In3GaTe3Se (Cm) (-0.75% uniaxial strain along [010]) was studied in PET-OMAD-S (machine-learned potential), where its energy relative to the unstrained cell equals 0.244 meV/atom and its uniaxial stress, positive in tension equals -0.375 GPa.
Lu<sub>2</sub>Se<sub>3</sub> (R-3) (lattice parameters set to Sc<sub>2</sub>Se<sub>3</sub> values) was studied in DFT (PBEsol), where its computed smallest direct gap equals 1.344 eV.